DFT results

With DFT (r2SCAN), we obtain for Cu2TiY (P4/mmm, no. 123) (on the lattice of YTiRu2) an average distance from each atom to its closest neighbor of 2.714 Å and an average distance from the Cu site to its 13 nearest neighbors of 2.915 Å. Calculations on Ga6P2As3Sb (P3m1, no. 156) (on the lattice of Al6P2As3Sb) with DFT (r2SCAN) yield an average distance from each atom to its closest neighbor of 2.436 Å and an average distance from the Ga site to its 4 nearest neighbors of 2.467 Å. Calculations on MgGeO3 (P21/m, no. 11) (+3.6% biaxial strain in the (001) plane, other dimensions held) with HSE06+D3 yield an average distance from each atom to its closest neighbor of 1.808 Å, a smallest first-neighbour distance of oxygen of 1.732 Å and a maximum distance from O to its first-shell neighbors of 1.796 Å. Calculations on AlMnSi (I4/mmm, no. 139) (on the lattice of MnGaSi) with DFT (r2SCAN) yield an average distance from each atom to its closest neighbor of 2.411 Å and an average distance from the Al site to its 10 nearest neighbors of 2.723 Å. Calculations on SnAgRbCl6 (P312, no. 149) (on the lattice of CsAgSnCl6) with hybrid DFT (HSE06) yield an average distance from each atom to its closest neighbor of 2.610 Å and an average distance from the Rb site to its 6 nearest neighbors of 3.497 Å. With hybrid DFT (HSE06), we obtain for Na6K3As2P (Immm, no. 71) (+3% biaxial strain in the (010) plane, other dimensions held) an average distance from each atom to its closest neighbor of 3.194 Å, a smallest first-neighbour distance of potassium of 3.196 Å and a maximum distance from K to its first-shell neighbors of 3.260 Å. With DFT (r2SCAN), we obtain for GaMgPt2 (P4/mmm, no. 123) (on the lattice of Pt2AgGa) an average distance from each atom to its closest neighbor of 2.708 Å and an average distance from the Mg site to its 12 nearest neighbors of 2.863 Å. With DFT (r2SCAN), we obtain for AlPtHfLi (F-43m, no. 216) (on the lattice of LiHfPtIn) an average distance from each atom to its closest neighbor of 2.798 Å and an average distance from the Al site to its 8 nearest neighbors of 2.798 Å. Calculations on Zn5MgNi (P4/mmm, no. 123) (on the lattice of NiAgZn5) with DFT (r2SCAN) yield an average distance from each atom to its closest neighbor of 2.504 Å and an average distance from the Mg site to its 12 nearest neighbors of 2.784 Å. With DFT (r2SCAN), we obtain for Al2O3 (Cmc21, no. 36) (+3% biaxial strain in the (001) plane, other dimensions held) an average distance from each atom to its closest neighbor of 1.746 Å, a smallest first-neighbour distance of oxygen of 1.704 Å and a maximum distance from O to its first-shell neighbors of 1.834 Å. Calculations on Y2O2Te (I4/mmm, no. 139) (+1.6% uniaxial strain along [100], other dimensions held) with hybrid DFT (HSE06) yield an average distance from each atom to its closest neighbor of 2.476 Å, a smallest first-neighbour distance of oxygen of 2.230 Å and a maximum distance from O to its first-shell neighbors of 2.250 Å. With DFT-PBEsol, we obtain for Ba2YAu5S6 (C2/m) (on the lattice of Ba2YAg5S6) an average distance from each atom to its closest neighbor of 2.559 Å and a mean first-shell distance at the Au site of 2.646 Å. With DFT (r2SCAN), we obtain for Al6P3As2Sb (Pmm2, no. 25) (on the lattice of Ga6P3As2Sb) an average distance from each atom to its closest neighbor of 2.421 Å and an average distance from the Al site to its 4 nearest neighbors of 2.442 Å. Calculations on ZnGa2GeN4 (I-42m) (on the lattice of ZnAl2GeN4) with DFT (r2SCAN) yield an average distance from each atom to its closest neighbor of 1.880 Å and an average distance from the Ga site to its 4 nearest neighbors of 1.920 Å. With DFT (r2SCAN), we obtain for SrB2HfO6 (R-3c, no. 167) (on the lattice of BaB2HfO6) an average distance from each atom to its closest neighbor of 1.587 Å and an average distance from the Sr site to its 6 nearest neighbors of 2.696 Å. Calculations on SnSrO3 (Imma, no. 74) (+2.25% shear strain between [010] and [100]) with DFT (r2SCAN) yield an average distance from each atom to its closest neighbor of 2.144 Å, a smallest first-neighbour distance of strontium of 2.505 Å and a maximum distance from Sr to its first-shell neighbors of 2.697 Å. With hybrid DFT (HSE06), we obtain for rock-salt PbSe (Fm-3m) (+3.6% shear strain between [001] and [110]) an average distance from each atom to its closest neighbor of 3.086 Å, a smallest first-neighbour distance of selenium of 3.086 Å and a maximum distance from Se to its first-shell neighbors of 3.086 Å. Calculations on AlNi2 (I4/mmm, no. 139) (on the lattice of Pt2Al) with DFT (r2SCAN) yield an average distance from each atom to its closest neighbor of 2.650 Å and an average distance from the Ni site to its 13 nearest neighbors of 2.819 Å. Calculations on Be2Hg2ZnS5 (I-4m2) (-3.6% uniaxial strain along [110], other dimensions held) with DFT (r2SCAN) yield an average distance from each atom to its closest neighbor of 2.256 Å, a smallest first-neighbour distance of mercury of 2.515 Å and a maximum distance from Hg to its first-shell neighbors of 2.516 Å. With DFT (r2SCAN), we obtain for RuMoW (P4/nmm, no. 129) (on the lattice of NbMoRu) an average distance from each atom to its closest neighbor of 2.621 Å and an average distance from the W site to its 14 nearest neighbors of 2.910 Å. With DFT (r2SCAN), we obtain for BiHgNaBr3Cl3 (P1, no. 1) (remark: doubtful: two programs disagree under PBEsol) an average distance from each atom to its closest neighbor of 2.639 Å, a length of lattice vector b of 6.972 Å and a c of 7.264 Å. Calculations on Cs2Ge2O3 (R-3m, no. 166) (on the lattice of Cs2Sn2O3) with DFT (r2SCAN) yield an average distance from each atom to its closest neighbor of 2.324 Å and an average distance from the Ge site to its 3 nearest neighbors of 1.977 Å. With DFT (r2SCAN), we obtain for TiCaN2 (I-42d, no. 122) (on the lattice of CaSnN2) an average distance from each atom to its closest neighbor of 2.112 Å and an average distance from the Ti site to its 4 nearest neighbors of 1.965 Å. With DFT (r2SCAN), we obtain for AgNiY2 (Amm2, no. 38) (on the lattice of Y2PtAg) an average distance from each atom to its closest neighbor of 2.888 Å and an average distance from the Ni site to its 9 nearest neighbors of 2.979 Å. Calculations on GeSe (P3m1) (on the lattice of GeS) with r²SCAN+rVV10 yield an average distance from each atom to its closest neighbor of 2.490 Å and an average distance from the Se site to its 3 nearest neighbors of 2.490 Å. Calculations on Al4NP2Sb (P-4m2) (+1.6% biaxial strain in the (110) plane, other dimensions held) with hybrid DFT (HSE06) yield an average distance from each atom to its closest neighbor of 2.290 Å, a smallest first-neighbour distance of phosphorus of 2.372 Å and a maximum distance from P to its first-shell neighbors of 2.374 Å. Calculations on Ni4ZrTi2Sb4 (I-42m, no. 121) (+1.5% shear strain between [100] and [001]) with hybrid DFT (HSE06) yield an average distance from each atom to its closest neighbor of 2.513 Å, a smallest first-neighbour distance of zirconium of 2.545 Å and a maximum distance from Zr to its first-shell neighbors of 2.562 Å. Calculations on Sn2CdBaTe4 (P2/m, no. 10) (on the lattice of BaSrSn2Te4) with DFT (r2SCAN) yield an average distance from each atom to its closest neighbor of 3.266 Å and an average distance from the Cd site to its 6 nearest neighbors of 3.276 Å. With DFT (r2SCAN), we obtain for stannite-type HgCu2SiTe4 (+1.6% uniaxial strain along [100], other dimensions held) an average distance from each atom to its closest neighbor of 2.608 Å, a smallest first-neighbour distance of copper of 2.585 Å and a maximum distance from Cu to its first-shell neighbors of 2.588 Å. Calculations on Fe2GdSi2 (I4/mmm, no. 139) (on the lattice of LaFe2Si2) with DFT-PBEsol yield an average distance from each atom to its closest neighbor of 2.451 Å and an average distance from the Gd site to its 18 nearest neighbors of 3.196 Å. With DFT (r2SCAN), we obtain for AgCuZrMg (F-43m, no. 216) (on the lattice of MgZrAuAg) an average distance from each atom to its closest neighbor of 2.897 Å and an average distance from the Cu site to its 8 nearest neighbors of 2.897 Å. With hybrid DFT (HSE06), we obtain for ZnCd2Te3 (P3m1, no. 156) (+1% biaxial strain in the (0001) plane, other dimensions held) an average distance from each atom to its closest neighbor of 2.767 Å, a smallest first-neighbour distance of zinc of 2.672 Å and a maximum distance from Zn to its first-shell neighbors of 2.761 Å.